Calculated properties

Calculations on Ga2Hf4GeC in P-3m1, #164 with SevenNet-l3i5 (machine-learned potential) (remark: without LO-TO splitting) yield a highest-frequency Γ mode without LO–TO splitting of 470 cm⁻¹.